formula, symmetry, theory, DOS near EF (about ±0.2 eV) [states/eV per atom], spin polarization near EF [%], largest on-site spin moment [μ_B]
titanium (Ti), Pm-3n, PBEsol, 2.417, -13.58, 0.289